1. Pb₂TlKI₆ in #38, 1 + 1 superlattice: MACE-MPA-0 (machine-learned potential) highest zone-centre vibration of the computed cell 109.7 cm⁻¹
2. NaAsSe₂ in #8: DFT (PBEsol) highest zone-centre vibration of the computed cell 285.0 cm⁻¹